Simulation summary

compound  symmetry  theory  result  observed
La2MgSnO6  R-3, no. 148  r2SCAN, averaged at 300 K  direction-averaged hole mass 2.05 mₑ  -
GeSiBr  P-3m1, no. 164  r2SCAN, averaged at 300 K  direction-averaged hole mass 0.57 mₑ  -
Rb3Au3Sb2  R-3m, no. 166  r2SCAN, averaged at 300 K  direction-averaged hole mass 0.567 mₑ  -
Na3AuO  Pm-3m  a calculation of effective masses (r2SCAN on HSE06's structure, without spin-orbit coupling)  direction-averaged hole mass 1.36 mₑ; DOS effective mass of electrons mde 0.66 mₑ; lightest principal electron mass 0.29 mₑ; m*e along the heaviest axis 0.29 mₑ; energy separation to the next conduction band at the CBM 4.21 eV; valence-band DOS effective mass 2.76 mₑ  -
Ba2BiPaO6  R-3, no. 148  r2SCAN, averaged at 300 K  direction-averaged hole mass 1.01 mₑ  -
Sr3SnS4  R3m, no. 160  r2SCAN, averaged at 300 K  direction-averaged hole mass 0.23 mₑ  -
Cs2HfI6  P-3m1, no. 164  r2SCAN+rVV10, averaged at 300 K  direction-averaged hole mass 1.42 mₑ  -
LiI·H2O  Pmma  r2SCAN+D4, averaged at 300 K  direction-averaged hole mass 0.94 mₑ  -
Hg7As6O18  R32, no. 155  r2SCAN, averaged at 300 K  direction-averaged hole mass 4.50 mₑ  -
Cu9Ga13S24  P-4, no. 81  a calculation of effective masses (r2SCAN on HSE06+D3's structure, without spin-orbit coupling)  direction-averaged hole mass 1.26 mₑ; DOS effective mass of electrons mde 0.21 mₑ; lightest principal electron mass 0.22 mₑ; m*e along the heaviest axis 0.24 mₑ; energy separation to the next conduction band at the CBM 0.53 eV; valence-band DOS effective mass 2.02 mₑ  -
SrTa2O6  P4/mmm  a calculation of effective masses (r2SCAN on HSE06's structure, without spin-orbit coupling)  direction-averaged hole mass 1.93 mₑ; DOS effective mass of electrons mde 0.97 mₑ; lightest principal electron mass 0.30 mₑ; m*e along the heaviest axis 21.69 mₑ; energy separation to the next conduction band at the CBM 0.16 eV; valence-band DOS effective mass 5.43 mₑ  -
BaMnSbF  P4/nmm  r2SCAN+rVV10, averaged at 300 K  direction-averaged hole mass 0.63 mₑ  -
In3PS2  P3m1, no. 156  r2SCAN+rVV10, averaged at 300 K  direction-averaged hole mass 0.31 mₑ  -
MnAgAs  P4/nmm  r2SCAN+rVV10, averaged at 300 K  direction-averaged hole mass 1.11 mₑ  -
Ca6Ge2Se3S5  Cm, no. 8  a calculation of effective masses (r2SCAN on HSE06's structure, without spin-orbit coupling)  direction-averaged hole mass 0.24 mₑ; DOS effective mass of electrons mde 0.34 mₑ; lightest principal electron mass 0.18 mₑ; m*e along the heaviest axis 1.01 mₑ; energy separation to the next conduction band at the CBM 0.10 eV; valence-band DOS effective mass 0.22 mₑ  -
Sr4PbSn  P21/m  r2SCAN+rVV10, averaged at 300 K  direction-averaged hole mass 0.37 mₑ  -
SnP2S6  R3  a calculation of effective masses (r2SCAN on HSE06's structure, without spin-orbit coupling)  direction-averaged hole mass 1.46 mₑ; DOS effective mass of electrons mde 0.66 mₑ; lightest principal electron mass 0.57 mₑ; m*e along the heaviest axis 1.15 mₑ; energy separation to the next conduction band at the CBM 2.37 eV; valence-band DOS effective mass 5.15 mₑ  -
SnSe  P2_13, no. 198  r2SCAN, averaged at 300 K  direction-averaged hole mass 0.24 mₑ  SnSe (orthorhombic, distorted NaCl, Pnma): hole mass = 0.15 m_e
rhombohedral BiI3  -  r2SCAN+D4, averaged at 300 K  direction-averaged hole mass 2.31 mₑ  -
KSnAs  R3m, no. 160  a calculation of effective masses (r2SCAN on HSE06+D3's structure, without spin-orbit coupling)  direction-averaged hole mass 0.42 mₑ; DOS effective mass of electrons mde 1.15 mₑ; lightest principal electron mass 0.26 mₑ; m*e along the heaviest axis 0.54 mₑ; energy separation to the next conduction band at the CBM 1.78 eV; valence-band DOS effective mass 1.51 mₑ  -
KLuCdPo3  Cmcm, no. 63  r2SCAN+rVV10, averaged at 300 K  direction-averaged hole mass 0.33 mₑ  -
AlSi3As  Cc  a calculation of effective masses (r2SCAN on HSE06's structure, without spin-orbit coupling)  direction-averaged hole mass 0.33 mₑ; DOS effective mass of electrons mde 0.63 mₑ; lightest principal electron mass 0.23 mₑ; m*e along the heaviest axis 0.79 mₑ; energy separation to the next conduction band at the CBM 0.86 eV; valence-band DOS effective mass 0.83 mₑ  -
In2Te3  Cc, no. 9  r2SCAN+rVV10, averaged at 300 K  direction-averaged hole mass 0.59 mₑ  In2Te3 (α (ordered, low-temperature), F-43m): hole mass = 1.1 m_e (approximate, from transport in intrinsic region)
Ga3AsS3  Pmn2_1, no. 31  r2SCAN, averaged at 300 K  direction-averaged hole mass 0.34 mₑ  -